SiSn (P63/mmc, #194) by MACE-MPA-0 (machine-learned potential) -> total energy with respect to the P-3m1 structure 254.2 meV per atom